We ran PBEsol on cubic HfNF [F-43m, No. 216] ([111] axis strained uniaxially by -1.2%) and found that its softest optical mode frequency at q = 0 (negative if unstable) is 248.6 cm⁻¹ and its mean high-frequency relative permittivity is 6.136.

When rhombohedral Ga4PAsSb2 [R3m, No. 160] is calculated with SevenNet-l3i5 (machine-learned potential), the softest optical mode frequency at q = 0 (negative if unstable) is 38.21 cm⁻¹.